Calculated properties

formula, symmetry, system, theory, remark, result
ErNi2Al3, P6/mmm, interstitial B, DFT-r2SCAN, 4f moments left out, binding energy (BE) of one additional B atom -1.05 eV; ΔV_rel(B_i) 3.4 Å^3; change in total magnetization of the cell upon insertion of one B atom 0.00 Bohr magnetons
V5Si3, I4/mcm, interstitial B, DFT-r2SCAN, -, binding energy (BE) of one additional B atom -0.57 eV; ΔV_rel(B_i) 7.1 Å^3; change in total magnetization of the cell upon insertion of one B atom 0.00 Bohr magnetons
Cu7Ag, Fm-3m, interstitial B, DFT-r2SCAN, sensitive to the k-mesh, binding energy (BE) of one additional B atom -1.23 eV
tetragonal PtO, P4_2/mmc, B_i, DFT-r2SCAN, -, binding energy (BE) of one additional B atom -0.72 eV; ΔV_rel(B_i) 13.8 Å^3; change in total magnetization of the cell upon insertion of one B atom 0.00 Bohr magnetons
orthorhombic Sc4As3Te, Cmmm, B_i, DFT-r2SCAN, -, binding energy (BE) of one additional B atom -2.48 eV; ΔV_rel(B_i) 9.5 Å^3; change in total magnetization of the cell upon insertion of one B atom 0.00 Bohr magnetons
NiIr2, Immm, interstitial B, DFT-r2SCAN, -, binding energy (BE) of one additional B atom -0.59 eV; ΔV_rel(B_i) 9.4 Å^3; change in total magnetization of the cell upon insertion of one B atom 0.41 Bohr magnetons
rhombohedral ScHf4N5, R-3m, B_i, DFT-r2SCAN, with one N atom pushed out of its site, binding energy (BE) of one additional B atom -3.06 eV; ΔV_rel(B_i) 14.0 Å^3
trigonal ordered Mg0.8Cd0.2Te, P3m1, B_i, r²SCAN+rVV10, -, binding energy (BE) of one additional B atom -4.35 eV; ΔV_rel(B_i) 11.8 Å^3; change in total magnetization of the cell upon insertion of one B atom 1 Bohr magnetons
orthorhombic ordered Cd0.2Zn0.8Te0.8S0.2, Imm2, B_i, r²SCAN+rVV10, -, binding energy (BE) of one additional B atom -3.48 eV; ΔV_rel(B_i) 20.9 Å^3; change in total magnetization of the cell upon insertion of one B atom 1 Bohr magnetons
Ti3P-type Nb3Si, P4_2/n, B_i, DFT-r2SCAN, -, binding energy (BE) of one additional B atom -0.12 eV; ΔV_rel(B_i) 6.7 Å^3; change in total magnetization of the cell upon insertion of one B atom 0.00 Bohr magnetons
triclinic Ca2V2O7, P-1, B_i, DFT-r2SCAN, -, binding energy (BE) of one additional B atom 1.47 eV; ΔV_rel(B_i) -1.5 Å^3; change in total magnetization of the cell upon insertion of one B atom 3 Bohr magnetons
Ga2MoO6, P42/mnm, interstitial B, DFT-r2SCAN, may include the filling of a band, binding energy (BE) of one additional B atom 3.70 eV